Task: estimate the DFT (LDA) result for Hf₂SnS₃Te₃ [#156].
Answer: average DOS within approximately ±0.2 eV of the Fermi level 0.340 states/eV per atom

Q: What does DFT (LDA) give for NaMgAgF₆ [#149] (in the unit cell of NaMgCuF₆) (remark: doubtful: a missing or small moment may come from starting with too little spin, or none)?
A: The average DOS within approximately ±0.2 eV of the Fermi level is 1.066 states/eV per atom.

Task: estimate the r2SCAN+D3(BJ)+SOC result for Hf2RuRh [Fm-3m].
Answer: average DOS within approximately ±0.2 eV of the Fermi level 0.760 states/eV per atom and Fermi velocity averaged over the Fermi surface 4.153 10⁵ m/s

Task: estimate the OFR2 result for ScZn₂Si [#123].
Answer: average DOS within approximately ±0.2 eV of the Fermi level 0.262 states/eV per atom and Fermi velocity averaged over the Fermi surface 8.587 10⁵ m/s

Task: estimate the r2SCAN+SOC result for BaLaAu2Zn2 [P-3m1].
Answer: average DOS within approximately ±0.2 eV of the Fermi level 0.598 states/eV per atom

Q: What does DFT-PBEsol give for Si₂CGe [#186] ((0001) in-plane biaxial strain of -2.25%, no out-of-plane cell relaxation)?
A: The average DOS within approximately ±0.2 eV of the Fermi level is 0.245 states/eV per atom, the strain energy is 11.71 meV per atom and the mean in-plane stress (negative in compression) is -5.227 GPa.

Q: What does DFT (r2SCAN) give for Zn3PdAg [C2/c] (at 7.5 GPa)?
A: The average DOS within approximately ±0.2 eV of the Fermi level is 0.260 states/eV per atom.

Q: What does HISS give for dinickel germanide [#194] (-0.5% (11-20) biaxial strain)?
A: The average DOS within approximately ±0.2 eV of the Fermi level is 0.362 states/eV per atom, the strain energy is 0.473 meV per atom and the mean in-plane stress (negative in compression) is -1.241 GPa.

Task: estimate the SCAN result for ordered NbW₀.₅Mo₀.₅ [#225].
Answer: average DOS within approximately ±0.2 eV of the Fermi level 0.564 states/eV per atom and Fermi velocity averaged over the Fermi surface 8.357 10⁵ m/s

Q: What does r2SCAN+SOC give for Mg₅PdAl [#123] (in the unit cell of Mg₅PdIn)?
A: The average DOS within approximately ±0.2 eV of the Fermi level is 0.325 states/eV per atom.

Q: What does LAK give for VTa₂ [#164]?
A: The average DOS within approximately ±0.2 eV of the Fermi level is 1.532 states/eV per atom and the Fermi velocity averaged over the Fermi surface is 2.996 10⁵ m/s.

Task: estimate the DFT (r2SCAN) result for Ga₂BAlN₃Sb [#6].
Answer: average DOS within approximately ±0.2 eV of the Fermi level 0.069 states/eV per atom